At the r²SCAN on r²SCAN+rVV10 geometries level, HfS2 (P-3m1) with 2.08% of the S sites occupied by Br (6.2×10²⁰ cm⁻³) (bulk layered material, ordered neutral dopants, lattice constants fixed at pristine r2SCAN+rVV10 values, SOC neglected) (remark: the same calculation in HSE06 missed its lab check) shows a calculated Δ(E_C − E_V) on doping for the host-like band edges of 0.027 eV. According to DFT (r2SCAN), a (V_N + 2F) defect near the interface of Al2SiO5 with the GaN(0001) substrate (d = 1.5 Å into GaN, interface 1: Ga-polar GaN(0001)/Al2SiO5) (remark: one site in one model; shallow levels aren't counted) has an equilibrium defect charge state across the full band gap of GaN of 1 e. According to r²SCAN+rVV10, the band of the antisymmetric Si-C stretch of CH3 bonded to Si (mixed with the rock of CH3 bonded to Si; one mode per cell) at the reacting site after the step S-H* + SiMe3(NMe2) → S-SiMe3* + HNMe2 on zinc-blende ZnS(110), with one H2S for each top Zn, a third of them split into SH and H (1.2 nm² cell) (remark: not checked against measurements; the product may have lower forms) has an absolute IR intensity A per cell (E-field perpendicular to the surface) of 0.0 km/mol. According to HISS, Sn_In defect near the interface between amorphous HfO2 and the amorphous In2O3 beneath it (in the amorphous In2O3, 3.0 Å away from interface 1) (remark: one site in one model; a metastable level in HSE06; the glass itself may hold the carrier; includes a wider rearrangement of the stack; involves a charge at which the stack's own anions bond to each other; the same calculation in HSE06 missed its lab check) has a defect level (+3/+2) above E_V of a-In2O3 of 2.56 eV. According to HSE06//r²SCAN+rVV10, the reaction OH(surface) + 1/2 F2(g) → F(surface) + 1/2 O2(g) + 1/2 H2(g) on hydroxylated monoclinic ZrO2(001), with 7.5 bridging OH per nm², after replacing 0.9 OH per nm² by F (1.07 nm² surface cell) (remark: not checked against measurements) has a mean ΔE_rxn from zero up to this coverage of -0.80 eV. According to hybrid DFT (HSE06), the F interstitial paired with a substitutional Ti impurity at the Si site in 4H-SiC (4H polytype, charge 0, spin 1/2, on the quasi-cubic site of Si, about Cs symmetry, nucleus: F with 1 C at 1.43 Å and 1 Ti at 1.87 Å, part of the defect, 1.87 Å from the atom with the most spin) (remark: this charge is never the stable one; rough, as it's sensitive to the k-mesh; in a test radical the isotropic part was over 25% off the all-electron value) has a Fermi contact hyperfine constant for ¹⁹F of 29.9 MHz and a ¹⁹F axial hyperfine parameter (A∥ − a_iso)/2 of 8.34 MHz. At the harmonic transition-state theory on r²SCAN+rVV10//rev-vdW-DF2 level, the reaction AlH3(N(CH3)3)* → AlH3* + N(CH3)3* on Al-terminated Al3Ta(110) precovered with 17.9 Ta per nm² (1.4 nm² cell) (remark: the same calculation in rev-vdW-DF2 missed its lab check on clean surfaces' barriers; a bond is so stretched that an adsorbate may be little more than its pieces; an adsorbed state may be short-lived; it may split as it lands; may be too fast, as any rise to the separated fragments isn't counted; further bonds break past the saddle) shows a log10 of the forward rate constant in s⁻¹ at 200 °C of 4.4, a log10 of the forward rate constant in s⁻¹ at 300 °C of 5.9 and a log10 of the forward rate constant in s⁻¹ at 400 °C of 7.0. At the hybrid DFT (HSE06) level, a Be-vacancy complex in cubic diamond (C) (charge -3, spin 1/2, about Cs symmetry, nucleus: C with 3 C at 1.51 to 1.53 Å and 1 Be at 1.78 Å, 2.96 Å from the atom with the most spin, mean of 2 alike) shows an isotropic ¹³C hyperfine coupling constant of 41.8 MHz, an axial component b of the carbon-13 hyperfine tensor (A∥ = a + 2b) of 7.11 MHz, a net spin within the atom's Voronoi cell of 0.060 electrons, a s-projected spin magnetization within the atom's PAW sphere of 0.007 electrons and a p-orbital spin population in the atom's PAW sphere of 0.038 electrons. At the PBEsol on r²SCAN geometries level, platinum interstitial in amorphous HfO2 (charge state -1, E_F at midgap, averaged over the lowest-energy site of each cell) (remark: not checked against measurements; a learned potential made the glass; the glass settled further in some cells) shows a solution energy with bulk platinum as the reference state of 3.49 eV and a solution energy referenced to the isolated Pt atom of -2.92 eV. At the r²SCAN ΔSCF level, an O atom (of a hydroxyl; neighbours Zn at 2.04 Å (which has 4 O), Zn at 2.05 Å (4 O), In at 2.21 Å (6 O); H at 1.005 Å; 1.01 Å from the defect) at interstitial H (charge +1; as a hydroxyl; nearest metals Zn at 2.3 Å, Zn at 2.4 Å, In at 2.7 Å, Zn at 2.9 Å and Zn at 3.2 Å) in amorphous In-Zn-O with In:Zn = 1:3 (remark: a learned potential made the glass; includes a lasting rearrangement of the glass; without the cell's charged background, about 0.2 eV higher per unit of positive charge) shows an O 1s core-level shift (CLS) from the mean O binding energy in the pristine film of 1.29 eV. According to rev-vdW-DF2, Ru(CH2CHCHCH2)(PhEt) adsorbed on Ru(10-15) precovered with 5.9 NH per nm² (1.69 nm² cell, PhEt: ethylbenzene) (remark: this method missed its lab check on clean surfaces; the layer rearranges into a higher form than its reference, and a lower one may exist; the search may have missed a lower arrangement of the layer) has an adsorbate binding energy (negative = attractive) of -2.88 eV and a shift in adsorption energy vs. the clean surface (positive if weaker) of 1.64 eV. At the r²SCAN molecular dynamics level, the recoil ejection of Ru from the surface of bare RuAl(110) (kick along the outward normal to the Ru atom, which has 4 Ru-Ru and 6 Ru-Al bonds to the surface and is outermost, 1.00 nm² cell at 0 K, one trajectory after a recoil of 7.863 eV) shows an attractive force drawing Ru back to the surface after 14.7 fs of 2.35 eV/Å, an attractive force drawing Ru back to the surface after 27.36 fs of 2.60 eV/Å, an attractive force drawing Ru back to the surface after 44.26 fs of 2.57 eV/Å, an attractive force drawing Ru back to the surface after 63.91 fs of 2.46 eV/Å, an attractive force drawing Ru back to the surface after 83 fs of 2.21 eV/Å and an attractive force drawing Ru back to the surface after 114.17 fs of 1.49 eV/Å. At the HSE06 on r²SCAN geometries level, an O atom (bonded to 3 Ga; 2.95 Å from the defect) at an O vacancy (charge +2; the missing O was bonded to 1 Ga and 2 Zn; nearest metals Zn at 2.5 Å, Zn at 2.5 Å, Ga at 2.8 Å, Ga at 3.1 Å and Ga at 3.4 Å) in amorphous Ga-Zn-O with Ga:Zn = 1:1 (remark: such values missed their lab check; a learned potential made the glass; includes a lasting rearrangement of the glass) shows a ¹⁷O QCC (C_Q) of 6.19 MHz. At the transition-state theory with Eckart tunneling on r²SCAN-D4//ωB97X-D3(BJ) level, the gas-phase insertion AlF3 + SiHCl → Al(SiHClF)F2 (remark: the same calculation in ωB97M-V missed its lab check on rates; in ωB97M-V at 300 °C it's limited by collisions, so only an upper bound; overstated, as the saddle lies below the reactants; may be far slower at low pressure) shows a log10 k at 100 °C (high-pressure limit, k in cm³ molecule⁻¹ s⁻¹) of -9.4, a log10 k at 200 °C (high-pressure limit, k in cm³ molecule⁻¹ s⁻¹) of -9.4, a log10 k at 300 °C (high-pressure limit, k in cm³ molecule⁻¹ s⁻¹) of -9.3 and a log10 k at 400 °C (high-pressure limit, k in cm³ molecule⁻¹ s⁻¹) of -9.3. At the RPBE//rev-vdW-DF2 level, the dissociation of adsorbed Si2H6 into adsorbed SiH3SiH2 and H on the Cl-covered, Si-terminated TaSi2(10-12) surface (9.2 Cl nm⁻²) (surface cell area 1.53 nm²) (remark: the layer has a lower arrangement that the search missed; the surface itself rearranges; counts from the reactant's rearranged layer; the top may be too high, as its layer is in a higher form than the reactant's; may include a further rebuilding of the surface; the layer is metastable; no saddle was found on the path; it binds differently on the clean surface; the clean surface's value is doubtful) shows a change in energy of the proposed path's highest point on going from the clean to the covered surface, both measured from the gas of 2.94 eV. According to r²SCAN with semicore states, an O atom (bonded to 3 In at 2.05 to 2.21 Å) in amorphous In-Zn oxide (In:Zn = 2:1) (defect-free, quenched sample 3) (remark: such values missed their lab check; a learned potential made the glass) has a ¹⁷O QCC (C_Q) of 2.87 MHz. At the rev-vdW-DF2 level, the elementary step SiH2I2* → SiHI2* + H* on CoSi(100) (Co/Si termination) precovered with 1.9 ethylcyclopentadienyl (EtCp) per nm² (surface cell area 1.56 nm²) (remark: this method missed its lab check on clean surfaces' barriers; the clean surface's cell may differ in width; the clean surface's value is doubtful) shows a transition-state energy relative to that on the clean surface, both referenced to the gas phase of -0.24 eV. According to DFT (r2SCAN), an In atom (neighbours O at 2.09, 2.18, 2.27, 2.28 and 2.38 Å; H at 1.79 Å; nearest metal Zn at 2.95 Å; 1.79 Å from the defect) at an O vacancy with one H 3.0 Å away (charge -1; as H on metal; the missing O was bonded to 1 Ga and 2 Zn; the metals nearest to the vacant site are Ga at 1.6 Å, Zn at 1.7 Å, Zn at 2.0 Å, Zn at 3.0 Å and Zn at 3.2 Å) in non-crystalline In–Ga–Zn oxide with [In]:[Ga]:[Zn] = 5:1:3 (remark: such values missed their lab check, which had only other elements; a learned potential made the glass; it may ionize in a larger cell; metals trap two of the electrons, and in HSE06 such forms are almost never as stable as charge +1) has a quadrupole coupling constant C_Q of ¹¹⁵In of -336 MHz and an electric field gradient asymmetry parameter of 0.60. At the r²SCAN+rVV10//rev-vdW-DF2 level, the reaction Al(N(CH3)2)Br2* → AlBr2* + N(CH3)2* on Al-terminated D023-ZrAl3(110) (remark: the same calculation in rev-vdW-DF2 missed its lab check) shows an activation energy (E_a) relative to the adsorbed reactant state of 0.88 eV and an apparent activation energy relative to the gas-phase reactant of -2.02 eV. At the r²SCAN ΔSCF level, amorphous Ga2O3 (defect-free) (remark: such values missed their lab check; a learned potential made the glass) shows a change in the mean binding-energy difference O 1s minus Ga 2p relative to crystalline β-Ga2O3, mean over 8 quenched samples of -0.09 eV, a shift of the mean binding-energy separation E_B(O 1s) − E_B(Ga 2p) from its crystalline β-Ga2O3 value, lowest of 8 quenched samples of -0.12 eV, a change in mean BE difference (O 1s minus Ga 2p) relative to crystalline β-Ga2O3, upper extreme of 8 quenched samples of -0.05 eV and a 1-standard-deviation spread of the change in the mean oxygen 1s minus gallium 2p binding energy difference over 8 quenched samples of 0.03 eV. According to LAK on r²SCAN geometries, a Zn atom (bonded to 3 O and 1 H; to 3 O without the defect; 1.72 Å from the defect) at two interstitial H from a split H2 (charge 0; as one H on metal and a hydroxyl; the metals nearest to either H are Zn at 1.7 Å, Zn at 1.7 Å, Zn at 2.3 Å, Zn at 2.4 Å and Zn at 2.6 Å) in amorphous In-Zn oxide (In:Zn = 1:5) (remark: such values missed their lab check; a learned potential made the glass) has a C_Q (e²qQ/h) of ⁶⁷Zn of 21.2 MHz. According to ωB97M-V/C-PCM//B3LYP-D4, H2O2 cleavage of the Si–N bond in Si(OH)3–N(SiH3)2 (Si3N4 cluster model) in aqueous solution, without O–O bond scission (plus 3 explicit H2O, etchant conc. 1 M, proceeding associatively) (remark: this method missed its lab check) has a Gibbs free energy of the reactant complex relative to the separated reactants at 25 °C of 14.9 kJ mol⁻¹, a ΔG of the first intermediate (adduct) vs. separated reactants at 25 °C of 87.9 kJ mol⁻¹, a Gibbs free energy change from the isolated reactants to the second transition state (hydrogen transfer) at 25 °C of 106.3 kJ mol⁻¹, a ΔG(separated reactants → adduct Int2) at 25 °C of 45.5 kJ mol⁻¹, a Gibbs free energy of TS3 (Si-N bond cleavage) relative to the separated reactants at 25 °C of 48.0 kJ mol⁻¹ and a Gibbs free energy change from the separated reactants to the product complex at 25 °C of 11.6 kJ mol⁻¹. According to r²SCAN molecular dynamics, the recoil ejection of Zn from the surface of reconstructed amorphous InGaZnO4 with OH, then OH replaced by Br at 3.4 per nm² (Zn kicked along the outward surface normal with 13.34 eV, bonded by 3 Zn-O and 1 Zn-Br bonds, 1.80 Å beneath the topmost atom, 1.16 nm² supercell, T = 0 K, single trajectory) (remark: a learned potential made the glass) has a Zn kinetic energy perpendicular to the surface at 8.54 fs of 12.51 eV, a Zn kinetic energy perpendicular to the surface at 17.52 fs of 10.61 eV, a Zn kinetic energy perpendicular to the surface at 26.52 fs of 8.94 eV, a Zn kinetic energy perpendicular to the surface at 37.02 fs of 7.79 eV, a Zn kinetic energy perpendicular to the surface at 47.52 fs of 6.67 eV and a Zn kinetic energy perpendicular to the surface at 59.52 fs of 5.21 eV. According to PBEsol on r²SCAN+rVV10 geometries, a freestanding (100)-oriented HfO2 thin film 6 cation layers thick, cut from the ferroelectric orthorhombic Pca2_1 phase (P ∥ c, bare 1×2 surface cell (51 Å²), 1 Zr_Hf in the middle of the film) (remark: not checked against measurements) has a solution energy (taking up monoclinic ZrO2 and giving off monoclinic HfO2) of -0.012 eV per Zr and an absolute change in vacuum-level offset upon doping of 0.03 eV. At the hybrid DFT (HSE06) level, P vacancy near the interface of coherently strained In0.5Ga0.5As on InP(001) (2.3 Å deep in InP, measured from interface 1, 4-fold coordinated by In) (remark: one site in one model; this method missed its lab check) shows an isotropic 115In hyperfine parameter at the most spin-polarized atom in charge state +2 of 536.2 MHz. According to PBEsol on r²SCAN geometries, gold interstitial in amorphous Ta36Si14N50 (initially placed in the largest voids and relaxed, averaged over sites) (remark: the same calculation in r2SCAN missed its lab check; a learned potential made the glass; the glass settled further at some sites; other atoms move most in some hops; an estimate, as the glass settled further at some sites; single hops understate the barrier to diffusion) has an E_sol at the TS of the minimum-barrier hop (vs. bulk Au) of 2.37 eV. According to LAK ΔSCF on r²SCAN geometries, a Ti atom (bonded to 1 H at 1.97 Å and 5 N at 2.02 to 2.17 Å; bonded to the added H; 4.1 Å into the electrode from the electrode's other outer plane) at interstitial H (2.7 Å into the electrode from the electrode's outer plane) in a stack of TiN(001)/monoclinic HfO2(010)/TiN(001) capacitor with excess oxygen (3.7 atoms/nm²) (remark: atoms' shifts narrowly missed their lab check; one small model of the interface) has a Ti 2p3/2 core-electron binding energy (CEBE) from the Fermi level, with one-line calibration to experiment of 454.66 eV and a Ti 2p XPS peak shift on the binding-energy scale, measured from the mean position inside the defect-free electrode of -0.18 eV. At the PBEsol ΔSCF on r²SCAN+rVV10 geometries level, a Si atom (in H2ISi; bonded to 2 H and I, and to O of the surface) of reacted SiH2I2 (split into H2ISi (on O) and I (on In)) on C-type (bixbyite) In2O3(111) without adsorbates (coverage = 0.56/nm2) (remark: its lab check passed, but had no case like this; other products may be lower) shows an E_B(Si 2p3/2) (adsorbate-free surface E_vac = 0, calibrated to one experimental line) of 107.30 eV. At the r²SCAN ΔSCF on HSE06 geometries level, a Si atom (bonded to 3 C at 1.87 to 1.99 Å; 1.9 Å from the defect's centre; 1.8 Å into the 4H-SiC from the interface) at a C vacancy (charge 0; 3.7 Å into the 4H-SiC from the interface) in a stack of SiO2/4H-SiC(1-100) (remark: atoms' shifts narrowly missed their lab check; one small model of the interface; the frozen core made Si's shifts 12% too large in test molecules) shows a Si 2p BE shift vs. the same atom without the defect of -0.65 eV. According to HSE06 ΔSCF on r²SCAN+rVV10 geometries, a C atom (in a molecule with no bond to the surface; bonded to 2 H and 2 C) of intact adsorbed Si(nPr)(OMe)3 on α-cristobalite SiO2(101) slab with single (Q3) silanols at a coverage of 4.9 nm⁻² (coverage = 0.61/nm2) (remark: its lab check passed, but had no case like this) has an E_B(C 1s) (adsorbate-free surface E_vac = 0, calibrated to one experimental line) of 291.23 eV. At the HSE06 on r²SCAN geometries level, a Ga atom (neighbours O at 1.82, 1.83, 1.86 and 1.89 Å; nearest metal Ga at 2.90 Å; 4.24 Å from the defect) at an O vacancy with one H 2.5 Å away (charge 0; as H on metal; the missing O was bonded to 2 Ga and 1 Zn; the metals nearest to the vacant site are Ga at 1.7 Å, Ga at 1.8 Å, Zn at 2.4 Å, Ga at 2.9 Å and Ga at 3.1 Å) in amorphous Ga-Zn-O with Ga:Zn = 5:1 (remark: a learned potential made the glass; this form is never the stable one in HSE06) shows a s-projected atomic spin population (PAW sphere) of 0.001 electrons, a p-orbital spin population in the atom's PAW sphere of 0.002 electrons and a spin-up minus spin-down d occupation in the atom's PAW sphere of 0.001 electrons. According to DFT (r2SCAN), a substitutional Zr impurity at the La site paired with a substitutional F impurity at the O site in A-La2O3 (0 charge state, on the 6-fold coordinated O site (O–La = 2.73 Å)) has a Q_La (Bader, single atom at r = 3.3 Å from the defect centre) of 2.09 e, a Q_O (Bader, single atom at r = 3.4 Å from the defect centre) of -1.38 e, a Q_O (Bader, single atom at r = 3.5 Å from the defect centre) of -1.42 e, a mean Bader charge per atom for 2 O atoms lying 3.6 Å from the defect center of -1.38 e, a Q_O (Bader, single atom at r = 4.2 Å from the defect centre) of -1.36 e and a mean Bader charge per atom for 2 La atoms lying 4.3 Å from the defect center of 2.08 e.